DFT (r2SCAN) run on hexagonal gadolinium iron antimonide Gd₆FeSb₂ (P6̄2m), (112̄0) surface plane finished: surface energy per unit area = 0.9 J/m^2
r2SCAN+rVV10 run on monoclinic Al₅Sb₃Te₃ (Cm), (133̄) surface plane (remark: may be polar) finished: surface energy per unit area = 0.7 J/m^2
r2SCAN+rVV10 run on SnGe3 (P-4m2), (112) surface finished: surface energy per unit area = 1.1 J/m^2
DFT (r2SCAN) run on tetragonal zinc hafnium oxide Zn₂HfO₄ (P4₁22), (110) surface plane finished: surface energy per unit area = 1.2 J/m^2
DFT (r2SCAN) run on Nb4GaB (P4/mcc), (211) surface finished: surface energy per unit area = 2.7 J/m^2
DFT (r2SCAN) run on hexagonal zirconium nitride ZrN (P6₃/mmc), (101̄1) surface plane finished: surface energy per unit area = 2.2 J/m^2
DFT (r2SCAN) run on triclinic Ag₁₆Cu₈AuP₇Se₃₂ (P1), (100) surface plane finished: surface energy per unit area = 0.3 J/m^2
DFT (r2SCAN) run on orthorhombic barium nickel phosphide BaNi₂P₄ (Immm), (121) surface plane, spin-paired calculation finished: surface energy per unit area = 0.7 J/m^2
RPBE run on monoclinic PdGeSb (P2₁/c), (100) surface plane finished: surface energy per unit area = 0.5 J/m^2
DFT (r2SCAN) run on hexagonal Cu-Ag-Sn compound Cu₂AgSn (P6₃/mmc), (101̄2) surface plane finished: surface energy per unit area = 0.9 J/m^2
DFT (r2SCAN) run on orthorhombic calcium aluminum sulfide CaAl₂S₄ (Imma), (110) surface plane finished: surface energy per unit area = 0.2 J/m^2
DFT (r2SCAN) run on cubic Li-Hf-Al compound LiHfAl₆ (Fm3̄m), (331) surface plane finished: surface energy per unit area = 1.2 J/m^2
DFT (r2SCAN) run on orthorhombic calcium nickel germanide Ca₃Ni₄Ge₄ (Immm), (411) surface plane, spin-paired calculation finished: surface energy per unit area = 1.0 J/m^2
DFT (r2SCAN) run on B32 NaIn, (210) surface plane (remark: perhaps lowered by a distortion) finished: surface energy per unit area = 0.5 J/m^2
DFT (r2SCAN) run on orthorhombic cadmium titanium oxide CdTi₂O₅ (Cmcm), (001) surface plane finished: surface energy per unit area = 0.7 J/m^2
DFT (r2SCAN) run on cubic Mn-Al compound Mn₅Al₈ (I4̄3m), (100) surface plane finished: surface energy per unit area = 1.6 J/m^2